First-principles data

Within HSE06 hybrid DFT, neutral Ga on the In site (site 3 of 3) in triclinic GaIn6P7 [P1] (28-atom cell) is found to have a computed maximum bandgap in the neighbourhood of the Fermi energy of 1.466 eV and a computed energy separation between the highest filled and lowest empty states of 1.466 eV.